DFT results

| Crystal | System | Functional | Remark | ¹⁷O Fermi contact term [MHz] | ¹⁷O hyperfine principal value (smallest in magnitude) [MHz] | ¹⁷O hyperfine principal value (intermediate in magnitude) [MHz] | ¹⁷O hyperfine coupling A_zz (largest-magnitude principal value) [MHz] |
|---|---|---|---|---|---|---|---|
| a-InGaZnO4 (cooling rate 3 K/ps) | O atom (neighbours Zn at 2.03 Å (which has 4 O), Ga at 2.04 Å (5 O), In at 2.13 Å (4 O), Ga at 2.30 Å (4 O); 2.44 Å from the defect) at an O vacancy (charge +1; the missing O was bonded to 1 Ga and 2 Zn; nearest metals Ga at 1.5 Å, Zn at 2.0 Å, Zn at 2.0 Å, Ga at 2.9 Å and Ga at 3.0 Å) | r²SCAN | not checked against measurements; a learned potential made the glass; this form is never the stable one in HSE06 | -80.0 | -68.0 | -69.0 | -102 |